First-principles data

InAl3P4 in P-43m, C on Al's site, an ordered alloy by DD-RSH-CAM (remark: this method missed its lab check) -> ε(0/+) − Ev 1.66 eV, Ec − ε(0/+) 0.89 eV, ε(-/0) − Ev 1.90 eV, Ec − ε(-/0) 0.65 eV